First-principles data

gold–indium arsenide (100) interface; r²SCAN with HSE06 band edges (remark: this method failed a lab check: a barrier's change between two contacts on one III–V crystal; this method failed a lab check: a barrier's change between two nitrides or other such compounds on Si or Ge); electron injection barrier: -0.33 eV
Ag1 Au4 V1 (space group #47); r²SCAN with spin–orbit coupling; m<sub>orb</sub>(V) for M ∥ c: 0.035 μ_B; μ<sub>orb</sub> of V (spins ∥ b): 0.005 μ_B
Eu1 Hg1 Na1 Sb1 (space group #216); r²SCAN+U; Weiss constant θ: -12 K
orthorhombic lanthanum indate (space group #62), antisite lanthanum on the indium sublattice, in the growth regime where the defect forms most readily; r²SCAN with HSE06 band edges; defect formation energy at the valence band maximum (q = +1): 0.78 eV
Cr2 Ir1 Ru5 (space group #38); DFT-r2SCAN; EFG tensor eigenvalue V<sub>zz</sub> for Ir: -2.03 ×10²¹ V/m²; (V<sub>xx</sub> − V<sub>yy</sub>)/V<sub>zz</sub> at the Ir site: 0.19; Ir NQCC (absolute value): 40.1 MHz; maximum iridium nuclear quadrupole resonance (NQR) frequency: 20.2 MHz
rhombohedral perovskite lanthanum aluminum oxide, aluminum vacancy; DFT-HSE06 (remark: the host may rearrange around v_Al(+2); the host may rearrange around v_Al(+1); a lower state of v_Al(+2) may be missing); (2+/1+) double donor level above the valence band: 0.59 eV; (2+/1+) double donor level below the conduction band: 4.87 eV
SrYMnS4 (space group P-1); DFT-r2SCAN; hole effective mass along a direction 11° from [011]: 1.7 m0; hole effective mass along a direction 6° from [110]: 3.8 m0; hole effective mass along a direction 15° from [1−11]: 8.7 m0
Cu1 Ir1 Pd1 S4 (space group #74); DFT-r2SCAN; EFG tensor eigenvalue V<sub>zz</sub> for Ir: -11.2 ×10²¹ V/m²; (V<sub>xx</sub> − V<sub>yy</sub>)/V<sub>zz</sub> at the Ir site: 0.13
YCoPdSi2 (space group I-4m2); r²SCAN with spin–orbit coupling; magnetocrystalline anisotropy energy per unit volume: 0.22 MJ/m³; magnetic anisotropy ΔE: 0.11 meV per magnetic atom
stephanite (Ag<sub>5</sub>SbS<sub>4</sub>), using the r²SCAN-relaxed structure; G0W0 from r²SCAN; calculated minimum direct energy gap: 1.61 eV; vs lab value: band gap 1.6 eV (stephanite)
F-43m BN(110) on I23 Bi12GeO20(110); r²SCAN+rVV10 with HSE06 band edges (remark: this method missed its lab check); CBO (BN relative to Bi<sub>12</sub>GeO<sub>20</sub>): 2.57 eV
Ba1 In2 Ir4 Sn4 (space group #121); DFT-r2SCAN; Ir NQCC (absolute value): 211 MHz; maximum iridium nuclear quadrupole resonance (NQR) frequency: 108 MHz
Ho6 Np1 O12 (space group #148); DFT-r2SCAN; ΔH<sub>f</sub> (incl. SOC): -3.851 eV atom⁻¹
ZnInGaTe2Se2 (space group P1); r²SCAN+rVV10; √⟨u²⟩ per Cartesian component for Zn at 298 K: 0.123 Å; √⟨u²⟩ per Cartesian component for In at 298 K: 0.115 Å; √⟨u²⟩ per Cartesian component for Ga at 298 K: 0.117 Å; √⟨u²⟩ per Cartesian component for Te at 298 K: 0.112 Å; √⟨u²⟩ per Cartesian component for Se at 298 K: 0.112 Å
amorphous Sc0.7La0.3O1.5 on 4H-SiC; DFT-r2SCAN (remark: a learned potential made the glass); density of the dielectric: 4.489 g/cm³; high-frequency dielectric constant of the insulator: 4.085
Au1 La4 Rh2 (space group #122), 197Au Mössbauer spectroscopy; DFT-r2SCAN; electric quadrupole splitting at the gold nucleus: -2.18 mm/s; EFG tensor eigenvalue V<sub>zz</sub> for Au: -20.6 ×10²¹ V/m²; (V<sub>xx</sub> − V<sub>yy</sub>)/V<sub>zz</sub> at the Au site: 0.00
Nb2RuAu (space group P4/mmm), 197Au Mössbauer spectrum; DFT-r2SCAN; electric quadrupole splitting at the gold nucleus: -0.95 mm/s; EFG tensor eigenvalue V<sub>zz</sub> for Au: -8.99 ×10²¹ V/m²; (V<sub>xx</sub> − V<sub>yy</sub>)/V<sub>zz</sub> at the Au site: 0.00
Au4 In2 La1 (space group #139); DFT-r2SCAN; Au NQCC (absolute value): 29.1 MHz; maximum gold nuclear quadrupole resonance (NQR) frequency: 14.6 MHz
Co1 Fe5 Ir6 (space group #12); r²SCAN with spin–orbit coupling; orbital moment of Co with magnetisation in the [−0.49 0 1] direction: 0.077 μ_B
ordered Hf<sub>0.5</sub>Ti<sub>0.5</sub>O<sub>2</sub> (space group #119), oxygen vacancy, crystallographic site 4e, x/a = 0, y/b = 0, z/c = 0.21; DD-RSH-CAM (remark: further charges may be stable; By its imaginary polar vibration the perfect crystal would distort at 0 K, and these numbers are for the undistorted form); (2+/1+) double donor level below the conduction band: 0.95 eV
Li2 Mg2 N1 O9 P3 (space group #198), phosphorus vacancy; DFT-HSE06; (3+/1+) transition level above the valence band: 2.45 eV; (3+/1+) transition level below the conduction band: 5.01 eV
Cr2 Hf3 Mn7 (space group #166); r²SCAN with spin–orbit coupling; orbital moment of Cr with magnetisation in the [0.50 1 −0.18] direction: -0.037 μ_B
Ca2 O8 Ti3 (space group #12), aluminum-for-titanium substitution, at (0, 0, 0) on Wyckoff site 2a, growth optimized to form this defect; r²SCAN with HSE06 band edges (remark: further charges may be stable); midgap formation energy: 0.79 eV
B4 Nb1 V1 (space group #71); DFT-r2SCAN; Weiss constant θ: 171 K
HfNCl on BiITe; HSE06 with a spin-orbit shift; calculated energy gap of BiITe: 0.974 eV; calculated energy gap of HfNCl: 3.373 eV
Hf3VFe8 (space group R3m); r²SCAN with spin–orbit coupling; magnetocrystalline anisotropy energy per unit volume: 1.20 MJ/m³; magnetic anisotropy ΔE: 0.14 meV per magnetic atom; anisotropy field: 3.2 T; hardness parameter κ: 1.29; theoretical maximum energy product: 179 kJ/m³
cubic indium phosphide (100) on a tetragonal AlInAs<sub>2</sub>(001) [zincblende (100)] substrate, lattice match 4; r²SCAN+rVV10; interface dipole energy: -0.19 eV
β-cesium lead tribromide; HSE06 with spin–orbit coupling; undoped electrical conductivity over relaxation time along the a axis at 600 K: 3.4e-06 ×10¹⁸ per Ω m s; intrinsic σ/τ along c at 600 K: 4.9e-06 ×10¹⁸ per Ω m s
ScIrZn (space group Cmcm); DFT-r2SCAN; EFG tensor eigenvalue V<sub>zz</sub> for Ir: 17.6 ×10²¹ V/m²; (V<sub>xx</sub> − V<sub>yy</sub>)/V<sub>zz</sub> at the Ir site: 0.66
Ba4 Bi2 O1 (space group #11), electrons as charge carriers; r²SCAN with spin–orbit coupling (remark: The undoped crystal's own electrons and holes change the coefficient by 10 μV/K or more up to 10¹⁹ per cm³ at 900 K, and the second set's often at heavier doping and lower temperature too. Those values hang on the gap, and on giving electrons and holes the same relaxation time. r2SCAN usually makes a gap too narrow. HSE06 gives these bands a gap of 0.61 eV); Seebeck coefficient at 300 K and a carrier concentration of 1e+21 cm⁻³: -18 μV/K
thallium hexachloroosmate (Tl<sub>2</sub>OsCl<sub>6</sub>) (space group #12); r²SCAN+rVV10; electron effective mass along b: 2.2 m0; c-axis electron effective mass: 3.0 m0
In1 Pd6 Pt1 (space group #12); DFT-r2SCAN; C*<sub>ab</sub>: 5